Calculated properties

Q: What does r2SCAN+rVV10 give for a Si2Se3S(100) slab (Cm) (Se-terminated, with S beneath, from the bulk band edges)?
A: The ionization potential (IP) is 6.11 eV.